DFT results

We ran DFT-PBEsol on Cd6S5Te [Cm, #8] and found that its bulk elastic modulus is 56 GPa.
When Mo5Al [P2/m] is calculated with DFT (LDA), the volume per atom is 15.0 Å3/atom.
When Cl6MnNaSc [P312, #149] is calculated with DFT-r2SCAN (remark: without LO-TO splitting), the highest Γ-point phonon frequency is 307 cm^-1.
We ran MACE-MPA-0 (machine-learned potential) on InAl2AsSb2 [P3m1] (on the lattice of InGa2AsSb2) (remark: without LO-TO splitting) and found that its highest Γ-point phonon frequency is 295 cm^-1.